DFT results

Formula & System & Theory & Remark & Net number of unpaired spins (0.6 Å apart) & Net number of unpaired spins (0.7 Å apart) & Net number of unpaired spins (1.8 Å apart) & Net number of unpaired spins (2 Å apart) \\
\hline
pair of neutral Hf and Hg atoms in vacuum & lowest-lying state found, unrestricted orbitals & scalar-relativistic LDA & unlike r2SCAN's & 0.00 & 0.00 & 2 & 2 \\